Calculated properties

HISS predicts that Li at the Zn position next to the In vacancy in monoclinic GaInO4Zn (P2/m) (with its cations ordered, on the In site with 6 O neighbours at a mean 2.19 Å, net spin 1 μB at charge -1 and 2 μB at charge -2, in a metastable form at charge -1) (remark: may be a broken-symmetry spin state; one charge is never the lowest (negative U); the carrier changes its orbital on the way; from an extrapolated curve; such barriers missed their lab check, and real ones can be far lower) has a classical hole-capture energy barrier from the crossing of the configuration-coordinate curves, initial charge -2 of 0.01 eV. HISS gives substitutional Ir in diamond-cubic Ge (Fd-3m) (net spin 1 μB at charge 0 and 0 μB at charge -1) (remark: the spin is unsure; from an extrapolated curve; such barriers missed their lab check, and real ones can be far lower) a classical hole-capture energy barrier from the crossing of the configuration-coordinate curves, initial charge -1 of 0.25 eV. HISS gives a native N interstitial in beta-N4Si3 (net spin 1 μB at charge -2 and 0 μB at charge -3, in a metastable form at charge -2) (remark: one charge is never the lowest (negative U); an unsure charge correction; such barriers missed their lab check, and real ones can be far lower) a classical electron-capture energy barrier from the crossing of the configuration-coordinate curves, initial charge -2 of 2.09 eV, an Eb (Marcus), electron capture, q = -2 of 2.19 eV and a ΔEb for h⁺ capture (Marcus), initial charge state -3 of 0.59 eV. HSE predicts that Be at the Si position next to the H interstitial in 4H-CSi (on the quasi-cubic site of Si, net spin 1 μB at charge 0 and 0 μB at charge -1, in a metastable form at charge -1) (remark: such barriers missed their lab check, and real ones can be far lower) has a classical electron-capture energy barrier from the crossing of the configuration-coordinate curves, initial charge 0 of 2.09 eV. DD-r2SCAN predicts that Re at the Ga position in hexagonal GaN (net spin 0 μB at charge +4 and 1 μB at charge +3) (remark: an unsure charge correction; such barriers missed their lab check, and real ones can be far lower) has a classical hole-capture energy barrier from the crossing of the configuration-coordinate curves, initial charge +3 of 0.03 eV and a ΔEb for h⁺ capture (Marcus), initial charge state +3 of 0.03 eV. DD-r2SCAN predicts that the Te–vacancy pair in diamond cubic Si (net spin 1 μB at charge -1 and 0 μB at charge -2) (remark: it has rearranged away from the named sites; one vibration describes it poorly; such barriers missed their lab check, and real ones can be far lower) has a classical electron-capture energy barrier from the crossing of the configuration-coordinate curves, initial charge -1 of 0.05 eV and an Eb (Marcus), electron capture, q = -1 of 0.03 eV. HSE gives Cr at the Hf position in monoclinic HfO2 (net spin 3 μB at charge -1 and 4 μB at charge -2) (remark: one vibration describes it poorly; the host also self-traps holes; from an extrapolated curve; such barriers missed their lab check, and real ones can be far lower) a classical hole-capture energy barrier from the crossing of the configuration-coordinate curves, initial charge -2 of 2.32 eV. HSE predicts that Sn on Si's site in Si2N2O (Cmc21) (net spin 1 μB at charge -1 and 0 μB at charge -2) (remark: one charge is never the lowest (negative U); one vibration describes it poorly; such barriers missed their lab check, and real ones can be far lower) has a classical electron-capture energy barrier from the crossing of the configuration-coordinate curves, initial charge -1 of 0.03 eV, an Eb (Marcus), electron capture, q = -1 of 0.00 eV and a ΔEb for h⁺ capture (Marcus), initial charge state -2 of 0.72 eV. DD-r2SCAN predicts that Cd at the Al position in α-Al2O3 (R-3c) (net spin 2 μB at charge +1 and 1 μB at charge 0) (remark: such barriers missed their lab check, and real ones can be far lower) has a classical hole-capture energy barrier from the crossing of the configuration-coordinate curves, initial charge 0 of 0.17 eV and a ΔEb for h⁺ capture (Marcus), initial charge state 0 of 0.09 eV. HSE predicts that the Co interstitial in zinc-blende GeSi (an ordered alloy, net spin 2 μB at charge +1 and 3 μB at charge 0) (remark: such barriers missed their lab check, and real ones can be far lower) has a classical electron-capture energy barrier from the crossing of the configuration-coordinate curves, initial charge +1 of 0.17 eV and an Eb (Marcus), electron capture, q = +1 of 0.12 eV. HSE predicts that the Si vacancy in zircon-type HfO4Si (net spin 3 μB at charge +1 and 2 μB at charge 0) (remark: the same atoms are lower as another defect; the spin is unsure; the carrier changes its orbital on the way; a real capture probably passes through an excited state; from an extrapolated curve; such barriers missed their lab check, and real ones can be far lower) has a classical hole-capture energy barrier from the crossing of the configuration-coordinate curves, initial charge 0 of 0.00 eV. HISS predicts that a vacancy of Si in α-quartz SiO2 (P3221) (net spin 0 μB at charge 0 and 1 μB at charge -1, in a metastable form at charge -1) (remark: a lower electronic state was found; one charge is never the lowest (negative U); one vibration describes it poorly; from an extrapolated curve; such barriers missed their lab check, and real ones can be far lower) has a classical electron-capture energy barrier from the crossing of the configuration-coordinate curves, initial charge 0 of 0.09 eV, an Eb (Marcus), electron capture, q = 0 of 0.03 eV and a ΔEb for h⁺ capture (Marcus), initial charge state -1 of 0.01 eV. r²SCAN predicts that the Ni interstitial in zinc-blende AsGa (F-43m) (net spin 1 μB at charge +1 and 0 μB at charge 0, in a metastable form at charge 0) (remark: one charge would lose its carrier to a band; the carrier changes its orbital on the way; one vibration describes it poorly; from an extrapolated curve; such barriers missed their lab check, and real ones can be far lower) has a classical hole-capture energy barrier from the crossing of the configuration-coordinate curves, initial charge 0 of 0.17 eV and a ΔEb for h⁺ capture (Marcus), initial charge state 0 of 0.15 eV.